Task: estimate the DFT-HSE06 result for a (101̄0) slab of rhombohedral AuLiH₂ [R3̄m] (t_film = 9.1 Å).
Answer: CBM depth below vacuum 3.80 eV